LAK predicts that rutile-type IrO2 has a near-Fermi-level density of states (DOS, window half-width ≈ 0.2 eV) of 0.478 states/eV per atom.
PBEsol+SOC predicts that NbAs [P-6m2] has a near-Fermi-level density of states (DOS, window half-width ≈ 0.2 eV) of 0.199 states/eV per atom and a Fermi velocity averaged over the Fermi surface of 3.203 10⁵ m/s.
DFT-PBE gives delta-AuSn [P63/mmc] (-0.8% biaxial strain in the (11-20) plane) a near-Fermi-level density of states (DOS, window half-width ≈ 0.2 eV) of 0.325 states/eV per atom, a Fermi velocity averaged over the Fermi surface of 11.47 10⁵ m/s, a strain energy per atom of 0.861 meV/atom and an average of the two in-plane principal stresses (tension taken as positive) of -0.816 GPa.
WC predicts that TaRuRhAl [P4mm] has a near-Fermi-level density of states (DOS, window half-width ≈ 0.2 eV) of 0.594 states/eV per atom and a Fermi velocity averaged over the Fermi surface of 4.346 10⁵ m/s.
DFT (LDA) predicts that BeSnS2 [P-4m2] (on the lattice of BeZnS2) has a near-Fermi-level density of states (DOS, window half-width ≈ 0.2 eV) of 0.382 states/eV per atom and a Fermi velocity averaged over the Fermi surface of 4.977 10⁵ m/s.
revPBE gives AlGeHPb [P3m1] a near-Fermi-level density of states (DOS, window half-width ≈ 0.2 eV) of 0.131 states/eV per atom.
DFT-PBEsol predicts that ordered Zr0.25Ti0.75N [Cmmm] has a near-Fermi-level density of states (DOS, window half-width ≈ 0.2 eV) of 0.420 states/eV per atom.
DFT-PBE gives MAX-phase AlNTi2 (ε_biax = +1% in the (0001) plane) a near-Fermi-level density of states (DOS, window half-width ≈ 0.2 eV) of 0.483 states/eV per atom, a strain energy per atom of 2.415 meV/atom and an average of the two in-plane principal stresses (tension taken as positive) of 3.143 GPa.
Experimentally, Mg (P63/mmc) has a shear modulus of 16.5 GPa (cast), a Young's modulus of 45 GPa (hexagonal), a C11 of 59.7 GPa (hexagonal, single crystal, 293 K, ultrasonic), a C12 of 26.2 GPa (hcp, single crystal, 298 K) and a C13 of 21 GPa (hcp, 298 K). DFT-r2SCAN gives hcp Mg [P63/mmc] a near-Fermi-level density of states (DOS, window half-width ≈ 0.2 eV) of 0.388 states/eV per atom, a Hill-averaged shear modulus GH of 22.99 GPa, a VRH-averaged elastic modulus E of 57.80 GPa, a C11 of 70.93 GPa, a C12 of 27.24 GPa and a C13 of 21.05 GPa.
vdW-DF-C09 gives AlMo3Ru2 [P4/mmm] (in the unit cell of Ta3Ru2Al) a near-Fermi-level density of states (DOS, window half-width ≈ 0.2 eV) of 1.085 states/eV per atom.
DFT-r2SCAN predicts that Mo3N4Ta [P-6m2] has a near-Fermi-level density of states (DOS, window half-width ≈ 0.2 eV) of 0.320 states/eV per atom, a Hill-averaged shear modulus GH of 236.5 GPa, a VRH-averaged elastic modulus E of 583.2 GPa, a C11 of 634.2 GPa, a C12 of 197.3 GPa and a C13 of 215.9 GPa.
optB88-vdW predicts that hcp Re [P63/mmc] (at 10 GPa) has a near-Fermi-level density of states (DOS, window half-width ≈ 0.2 eV) of 0.798 states/eV per atom.